First-principles data

amorphous InGaZnO_x (In/Ga/Zn molar ratio 2/3/1), In atom (bonded to 5 O; 3.97 Å from the defect) at an O vacancy holding one H (charge -1; as H on metal; the missing O was bonded to 2 In, 1 Ga and 1 Zn; nearest metals In at 1.7 Å, Zn at 2.2 Å, Ga at 2.3 Å, In at 3.1 Å and Ga at 3.4 Å) by HSE06 on r²SCAN geometries (remark: such values missed their lab check, which had only other elements; a learned potential made the glass; it may ionize in a larger cell; metals trap two of the electrons, and in HSE06 such forms are almost never as stable as charge +1; the sign means little, as η is near 1) => ¹¹⁵In C_Q 229 MHz
amorphous InGaZnO_x (In/Ga/Zn molar ratio 3/1/1), In atom (bonded to 5 O and 1 H; to 6 O without the defect; 1.98 Å from the defect) at an O vacancy holding one H (charge +1; as H on metal; the missing O was bonded to 3 In; nearest metals In at 2.0 Å, In at 2.1 Å, In at 2.3 Å, Zn at 2.8 Å and Ga at 3.3 Å) by HSE06 on r²SCAN geometries (remark: such values missed their lab check, which had only other elements; a learned potential made the glass; includes a lasting rearrangement of the glass) => ¹¹⁵In C_Q -199 MHz